DFT results

Calculations on monoclinic Ag3Pd3CaSr2Ba3 [C2, monoclinic] (+2% (100) biaxial strain) with PBEsol yield a density of states within about 0.4 eV of the Fermi level of 0.513 states/eV per atom, an energy relative to the unstrained cell of 4.583 meV/atom and a mean in-plane stress, positive in tension of 1.199 GPa.
With WC, we obtain for HfZrN2 [C2/m] a density of states within about 0.4 eV of the Fermi level of 0.306 states/eV per atom.